* WMo3O12 in Pm, +0.75% biaxial strain in the (001) plane: rev-vdW-DF2 calculated direct band gap 2.356 eV